Simulation summary

When vacancy-mediated Zn diffusion on the Ca sublattice in fluorite-type CaF2 (2- charge state) is calculated with RPA+ on r²SCAN's orbitals (remark: this method missed its lab check), the E_mig for diffusion in three dimensions is 1.83 eV.
We ran DFT-r2SCAN on a random alloy of Ti0.5Cr1.5AlC [P63/mmc] and found that its ΔHf is -0.27 eV atom⁻¹.
We ran DFT-r2SCAN on the (20-1) surface of Y2MnCoSi2C [Cm] (ending in Y over Co) and found that its work function is 2.51 eV.
When the (40-1) surface of SrCu2Sn2 [C2/m] (ending in Cu over SrSn2) is calculated with DFT-r2SCAN, the isotropic part of the surface stress tensor (positive for tension) is 0.4 N/m.
We ran DFT-r2SCAN on a Zr–C defect pair (Zr_Al–C_N) in AlN and found that its pair binding energy for C_N[0] + Zr_Al[+] → (C_N–Zr_Al)[+] (isolated defects minus complex) is 0.43 eV, its pair binding energy for C_N[-] + Zr_Al[+] → (C_N–Zr_Al)[0] (isolated defects minus complex) is 0.97 eV and its pair binding energy for C_N[-] + Zr_Al[0] → (C_N–Zr_Al)[-] (isolated defects minus complex) is 0.15 eV.
When the (100) surface plane of CaMnSn [P4/nmm] (CaMnSn termination above CaMnSn) is calculated with DFT-r2SCAN, the local magnetic moment of the topmost Mn atoms is 4.18 μ_B.
When a randomly mixed alloy of RhAl1−xZnx (x = 0.5) [Pm-3m] is calculated with DFT-r2SCAN, the average volume per atom is 13.2 A^3/atom.
We ran DFT-r2SCAN on a neutral B vacancy in RbZn4(BO3)3 [P2/c] (site 4g at 0.19 0.15 0.95, B-rich) and found that its defect formation energy is 9.22 eV.
When the (110) surface of Zr4CN3 [Pm-3m] (ending in half a plane of Zr2N2 over Zr2CN) is calculated with DFT-r2SCAN, the isotropic part of the surface stress tensor (positive for tension) is 1.8 N/m.
We ran DFT-HSE06 on Sn on Si's site next to interstitial Cl in diamond cubic Si [Fd-3m] and found that its pair binding energy for Sn_Si[0] + Cl_i[0] → (Sn_Si–Cl_i)[0] (isolated defects minus complex) is -0.12 eV.
We ran DFT-r2SCAN on the (010) surface of SrMgF4 [Cmc21] (ending in F over SrF, from the bulk band edges) and found that its electron affinity (EA) is 1.07 eV.
When the (001) surface of CaSn(AsO4)2 [C2/m] (ending in half a plane of Ca over O) is calculated with DFT-r2SCAN, the surface energy γ is 0.74 J m⁻².
When electron self-trapping in Li6NBr3 [Ibca] is calculated with DFT-r2SCAN (remark: no self-trapped carrier was found), the EST is 0.00 eV.
We ran r²SCAN with HSE06 band edges on substitutional Li on the Zn site (Li_Zn) in orthorhombic ZnGeN2 (in equilibrium with the host's decomposition products) (remark: further charges may be stable) and found that its formation energy at the VBM for charge state 0 is 2.23 eV and its formation energy at the VBM for charge state -1 is 2.66 eV.
We ran DFT-HSE06 on the (110) surface of Ag2SnTe3 [Cmc21] (ending in AgSnTe2 over Ag2Te2, from the bulk band edges) and found that its electron affinity (EA) is 4.63 eV.
When the (100) surface plane of RbH2PO3 [P2_1/c] (H termination above HO, P (out of RbPO), half a plane of O, RbO (out of RbPO), H and O, from the bulk band edges) is calculated with DFT-r2SCAN, the electron affinity (EA) is -1.12 eV.
When the (001) surface of Ce2O2Te [I4/mmm] (ending in half a plane of Te over Ce, from the bulk band edges) is calculated with DFT-r2SCAN, the IP is 4.72 eV.
When a Se monovacancy (V_Se) in YSiSe3 [P2_1/c] (atomic position 4e: 0.28, 0.69, 0.93) is calculated with r²SCAN with HSE06 band edges (remark: further charges may be stable), the (2+/0) CTL above the VBM is 0.70 eV, the (2+/0) CTL below the CBM is 2.02 eV, the (0/2-) CTL above the VBM is 2.24 eV, the (0/2-) CTL below the CBM is 0.48 eV, the (2-/4-) CTL above the VBM is 2.42 eV and the (2-/4-) CTL below the CBM is 0.30 eV.
We ran r²SCAN with HSE06 band edges on substitutional Dy on the Mg site (Dy_Mg) in MgGa4O7 [C2/c] (remark: 4f levels left out) and found that its (+/0) CTL above the VBM is 4.47 eV and its (+/0) CTL below the CBM is 0.04 eV.
When the Sc self-interstitial (Sc_i) in Lu3ScO6 [R-3] (defect formation energy minimized over growth conditions) is calculated with r²SCAN with HSE06 band edges, the formation energy at the VBM for charge state -3 is 22.48 eV.
When C on Al's site next to interstitial H in alpha-Al2O3 [R-3c] is calculated with DFT-r2SCAN (remark: C_Al–H_i(+2) may not be converged), the (2+/0) CTL above the VBM is 2.53 eV.
When Ir and Y on each other's sites in C15 YIr2 [Fd-3m] (charge: 0) is calculated with DFT-r2SCAN, the swap energy ΔE_swap for two nearby atoms is 4.57 eV.
When a randomly mixed alloy of Cu3VAsO8 [P-1] is calculated with DFT-r2SCAN, the ΔHf is -1.39 eV atom⁻¹.
We ran r²SCAN+rVV10 on the (100) surface of SrYScTe4 [P2/m] (ending in half a plane of Sc over Te) and found that its surface energy γ is 0.66 J m⁻².
We ran r²SCAN with HSE06 band edges on substitutional F on the O site (F_O) in LiScO2 [I4_1/amd] (remark: further charges may be stable) and found that its 0–0 transition energy for hole capture starting from charge state 0 is 5.34 eV, its Franck-Condon shift dFC for capture of a hole by a center of charge 0 is 0.89 eV, its mean phonon energy of the q → q + 1 hole-capture transition with q = 0 is 68 meV, its lower bound on the HR factor for hole capture at charge 0 is 13.1, its crossing-point barrier for nonradiative multiphonon hole capture by the center in charge state 0 is 5.57 eV and its peak emission energy Eem for hole capture at charge 0 (if radiative) is 4.45 eV.
When the (111) surface plane of Co2MnAl [Fm-3m] (half a plane of Mn termination above Co) is calculated with DFT-r2SCAN, the work function is 4.14 eV.
When the (001) surface plane of Zr2NiPdCu2In2 [P-4m2] (half a plane of PdCu termination above ZrIn) is calculated with DFT-r2SCAN, the surface energy γ is 1.83 J m⁻².
We ran DFT-HSE06 on Nb on Sn's site in 4H-SnS2 [P63mc] and found that its (+/0) CTL above the VBM is 1.11 eV and its (+/0) CTL below the CBM is 1.04 eV.
We ran r²SCAN+rVV10 on copper dissolved at low concentration in Ti3Te4 [C2/m] (remark: it replaces Ti; with a chemical potential of -0.99 eV for the replaced atom) and found that its solution energy E_sol (elemental solute reference) is 0.51 eV.
We ran DFT-r2SCAN on the (010) surface of K(H2SO4)(HSO4) [P21/c] (ending in O over half a plane of S2O4, H, H, O and HO) and found that its occupied surface-state level above the bulk VBM is 0.32 eV and its isotropic part of the surface stress tensor (positive for tension) is 0.2 N/m.
We ran r²SCAN+rVV10 on the (001) surface plane of ordered CdTe0.25Se0.25S0.5 [I-42m] (half a plane of Cd termination above 2 S and, on the other side, half a plane of Cd termination above TeSe) and found that its γ_avg is 0.58 J m⁻² and its average tensile surface stress (τ11 + τ22)/2 is 0.0 N/m.
When Al on Si's site in Cu2CdSiSe2S2 [C2] is calculated with r²SCAN with HSE06 band edges, the (0/-) CTL above the VBM is 0.10 eV and the (0/-) CTL below the CBM is 1.77 eV.